Q: What does LDA give for the (10-10) facet of w-aluminum nitride (8.0 Å film)?
A: The ionization potential is 5.90 eV.
Experimentally, AlN (P63mc) has an ionisation energy of 9.5 eV (air-exposed epitaxial film, unchanged after sputter and anneal, synchrotron ARUPS).

Task: estimate the PBEsol result for the (10-10) facet of PbSi5C6 [P31m] (14.4 Å film).
Answer: ionization potential 6.08 eV

Q: What does rev-vdW-DF2 give for the (11-20) facet of ScInAlN3 [P3m1] (9.4 Å film)?
A: The ionization potential is 4.45 eV.

Q: What does PBE0@PBE give for the (11-20) facet of MgZnTe2 [R3m] (8.8 Å film)?
A: The ionization potential is 6.40 eV.

Task: estimate the PBEsol result for the (11-20) facet of In2GaSb3 [P3m1] (6.8 Å film).
Answer: ionization potential 4.62 eV

Q: What does HSEsol give for a 2D sheet of BiSbSe2I2 [P21/m] (2 layers)?
A: The ionization potential is 6.32 eV.

Task: estimate the LDA result for the (110) facet of roquesite (copper indium sulfide) (3.9 Å film).
Answer: ionization potential 5.66 eV
In the lab, CuInS2 (I-42d) shows an ionisation energy of 5.05 eV.

Task: estimate the PBEsol result for the (100) surface of Cd4ZnS2Se3 [Imm2] (6.2 Å film).
Answer: ionization potential 5.75 eV